DFT results

* hexagonal-diamond Ge (P63/mmc), (11-20) surface, 12.0 Å film, hydrogen-capped: HSE calculated smallest valence-to-conduction band gap at the same k-point 1.640 eV
* GaS (R-3m), atomically thin sheet, 3-layer: HSE06@PBE VBM depth below vacuum 6.24 eV [expt.: GaS (P63/mmc): ionisation energy 6.5 eV]